First-principles data

SevenNet-0 (machine-learned potential) run on Heusler FeCo2Ga, Na incorporated on the Fe sublattice, 1 out of 8 finished: substitution energy E_sub = 2.06 eV
PET-MAD-S 1.6+D3(BJ) (machine-learned potential) run on Sn4PtS8Se2 (P3m1), Bi incorporated on the Se sublattice (next to 3 Pt), 1 out of 6 finished: substitution energy E_sub = 0.54 eV
rev-vdW-DF2 run on Ge4SSe3 (Cmc21) finished: lattice parameter a = 7.694 Å, b = 8.709 Å, lattice parameter c = 10.94 Å, D_calc = 5.068 g cm⁻³, average nearest-neighbour interatomic distance = 2.522 Å, mean layer spacing = 5.471 Å
DFT-PBEsol run on Co-Ni-Ga compound Co2NiGa3 (P-3m1), (10-10) face, film 10.5 angstroms in thickness finished: magnetic moment per atom = 0.04 μB/atom
HSE12s run on ordered YCu2Ga0.5Al1.5 (C222), Ge incorporated on the Al sublattice (4-fold site), 1 out of 9 finished: density of states within about 0.4 eV of the Fermi energy = 0.400 states/eV per atom
r2SCAN+D3(BJ)-ATM run on ordered CdS0.6Se0.2Te0.2 (010) surface (Imm2), film 4.3 angstroms in thickness finished: IP = 5.47 eV
PBEsol+DMFT run on Mo-Co-Al compound MoCo6Al (P-6m2) finished: largest paramagnetic-state d-shell local moment at long times = 0.351 Bohr magnetons, highest instantaneous on-site magnetic moment of the d electrons = 1.771 Bohr magnetons
DFT-r2SCAN run on ordered Sr0.5Ca0.5CuAs (11-20) surface (P-3m1), film 6.3 angstroms in thickness finished: IP = 3.97 eV
optPBE-vdW run on ordered Sn0.5Si2Ge1.5C (Cm), neutral antisite C on the Si sublattice (next to 1 C), vs. pure elements, 30 atoms/cell (remark: doubtful: it includes the strain energy of another functional's geometry) finished: defect formation enthalpy ΔHf = 1.40 eV
r2SCAN+D3(BJ) run on nevskite (BiSe) (P-3m1), Ta substituting for Bi (site 1 of 3), 1 in 18 finished: lattice parameter a = 4.208 Å, lattice parameter c = 23.14 Å, mean dopant–neighbour distance over the 6 closest atoms = 2.658 Å, per-atom volume change ΔV/V0 = -1.294 %
DFT-r2SCAN run on ilmenite-type NaMnCl3, neutral Cl self-interstitial, 30-atom simulation cell finished: calculated largest spacing between adjacent energy levels near the Fermi level = 1.928 eV, calculated occupied-unoccupied gap = 0.000 eV
SOGGA run on MoNiSi (Pnma) (remark: doubtful: it includes the strain energy of another functional's geometry) finished: formation energy per atom = -0.60 eV atom⁻¹